arsenopyrite-type FeSbS / r2SCAN meta-GGA / calculated density 7.06 g/cc / energy above the lowest-energy combination of other phases 114 meV per atom / cohesive energy 3.64 eV atom⁻¹; vs experiment: density = 6.94 g/cm³ (gudmundite, X-ray density)
rhombohedral NaSrFe2O6 (R3, #146) / r2SCAN meta-GGA / calculated density 4.55 g/cc / energy above the lowest-energy combination of other phases 80 meV per atom / cohesive energy 4.74 eV atom⁻¹
MnP-type RhSi, without spin polarization / r2SCAN meta-GGA / calculated density 7.96 g/cc / cohesive energy 5.90 eV atom⁻¹ / total density of states (TDOS) at E_F 0.27 per eV per atom; vs experiment: RhSi (MnP type, Pnma): density = 8.071 g/cm³ (X-ray density)
orthorhombic Ca2MgPd2 (Immm, #71) / r2SCAN meta-GGA / calculated density 4.65 g/cc / energy above the lowest-energy combination of other phases -24 meV per atom / cohesive energy 3.47 eV atom⁻¹ / total density of states (TDOS) at E_F 0.41 per eV per atom
monoclinic Cs2HgSn (C2, #5) / r2SCAN meta-GGA / calculated density 4.93 g/cc / energy above the lowest-energy combination of other phases 33 meV per atom / cohesive energy 1.59 eV atom⁻¹
orthorhombic CrCoB (Ima2, #46) / GGA-PBE / calculated density 7.54 g/cc / cohesive energy 5.41 eV atom⁻¹ / total density of states (TDOS) at E_F 0.94 per eV per atom
orthorhombic Cs2Pd3S4 (Fmmm, #69) / r2SCAN meta-GGA / calculated density 4.87 g/cc / energy above the lowest-energy combination of other phases -103 meV per atom / cohesive energy 3.73 eV atom⁻¹; vs experiment: Cs2Pd3S4 (C2/m): density = 5.07 g/cm³ (X-ray)
hexagonal KSnAs (P63mc, #186) / r2SCAN meta-GGA / calculated density 4.07 g/cc / energy above the lowest-energy combination of other phases -39 meV per atom / cohesive energy 2.83 eV atom⁻¹
rhombohedral Ca2FeSbO6 (R3, #146) / r2SCAN+U / calculated density 4.98 g/cc
cubic Cs3BiS3 (P213, #198) / r2SCAN+rVV10 / calculated density 4.38 g/cc / energy above the lowest-energy combination of other phases -79 meV per atom / cohesive energy 3.18 eV atom⁻¹
Cs12Au2S5 (Imm2) / GGA-PBE / calculated density 3.62 g/cc / cohesive energy 2.43 eV atom⁻¹
triclinic LuHfNbO6 (P-1, #2) / r2SCAN+rVV10 / calculated density 8.39 g/cc / energy above the lowest-energy combination of other phases 77 meV per atom / cohesive energy 7.44 eV atom⁻¹